First-principles data

According to DFT-r2SCAN, a (10-10)-oriented DyCuGe surface [P63mc, no. 186] (terminated by half a plane of Dy, with CuGe beneath) has a mean in-plane tensile surface stress of -0.4 N/m.